DFT results

the gas-phase dissociative electron attachment e⁻ + AlBr2I → AlBrI⁻ + Br by PBE0-D3(BJ)//ωB97X-D3(BJ) (remark: not checked against measurements) → thermodynamic threshold energy at 0 K 1.59 eV
the gas-phase dissociative ionization e⁻ + GaH2(NH2) → GaH2⁺ + NH2 + 2 e⁻ by ωB97M-V//ωB97X-D3(BJ) (remark: not checked against measurements) → thermodynamic threshold energy at 0 K 10.92 eV
fragmentation of an isolated IrCl2(NH2) molecule into IrCl2⁻ and NH2 upon electron attachment by B2GP-PLYP-D3(BJ)//ωB97X-D3(BJ) (remark: not checked against measurements) → thermodynamic threshold energy at 0 K -0.21 eV
the gas-phase dissociative ionization e⁻ + MoCl4(OiPr) → MoCl3(OiPr)⁺ + Cl + 2 e⁻ by PBE0-D3(BJ)//ωB97X-D3(BJ) (remark: not checked against measurements) → thermodynamic threshold energy at 0 K 10.24 eV
gas-phase dissociative electron attachment e⁻ + HfCl3(OMe) → HfCl2(OMe)⁻ + Cl by B2GP-PLYP-D3(BJ)//ωB97X-D3(BJ) (remark: not checked against measurements) → thermodynamic threshold energy at 0 K 4.37 eV
the gas-phase dissociative electron attachment e⁻ + GeMe(vinyl) → GeMe⁻ + C2H3 by ωB97M-V//ωB97X-D3(BJ) (remark: not checked against measurements) → thermodynamic threshold energy at 0 K 2.47 eV
the gas-phase dissociative electron attachment e⁻ + TiCl2(OEt) → TiCl(OEt)⁻ + Cl by r²SCAN-D4//ωB97X-D3(BJ) (remark: not checked against measurements) → thermodynamic threshold energy at 0 K 4.19 eV
gas-phase dissociative ionization e⁻ + Sn(NEtMe)2 → Sn(NEtMe) + NEtMe⁺ (rearranged) + 2 e⁻ by ωB97M-V//ωB97X-D3(BJ) (remark: not checked against measurements) → thermodynamic threshold energy at 0 K 7.73 eV
breakup of a free Ni(NH2) molecule into atomic nickel and NH2⁻ on electron capture by ωB97M-V//ωB97X-D3(BJ) (remark: not checked against measurements; the double hybrid and the other functionals disagree) → thermodynamic threshold energy at 0 K 2.17 eV
gas-phase dissociative ionization e⁻ + Hf(NMe2)2(OH) → Hf(NMe2)(OH) + NMe2⁺ + 2 e⁻ by PBE0-D3(BJ)//ωB97X-D3(BJ) (remark: not checked against measurements; a ground state's spin is unsure; the ion is taken intact, though it has a lower isomer) → thermodynamic threshold energy at 0 K 12.45 eV
the gas-phase dissociative electron attachment e⁻ + SbCl2(NMe2) → SbCl2 + NMe2⁻ by CCSD(T)//ωB97X-D3(BJ) (remark: not checked against measurements) → thermodynamic threshold energy at 0 K 1.97 eV
gas-phase dissociative electron attachment e⁻ + InMe3(py) → InMe3⁻ + pyridine, py: pyridine by r²SCAN-D4//ωB97X-D3(BJ) (remark: not checked against measurements) → thermodynamic threshold energy at 0 K 0.41 eV
ionizing collision of an electron with a free MoOClI molecule producing MoOCl + I⁺ + 2e by PBE0-D3(BJ)//ωB97X-D3(BJ) (remark: not checked against measurements; includes a large, rough spin-orbit shift) → thermodynamic threshold energy at 0 K 13.46 eV
gas-phase dissociative ionization e⁻ + MoCp(OH) → MoCp + OH⁺ + 2 e⁻ by r²SCAN-D4//ωB97X-D3(BJ) (remark: not checked against measurements) → thermodynamic threshold energy at 0 K 18.22 eV
the gas-phase dissociative ionization e⁻ + Si(vinyl)Cl → Si(vinyl) + Cl⁺ + 2 e⁻ by ωB97M-V//ωB97X-D3(BJ) (remark: not checked against measurements) → thermodynamic threshold energy at 0 K 17.59 eV
electron-impact cracking of SiCl3(NH3) gas to SiCl2(NH3)⁺ + Cl + 2e⁻ by ωB97M-V//ωB97X-D3(BJ) (remark: not checked against measurements) → thermodynamic threshold energy at 0 K 10.06 eV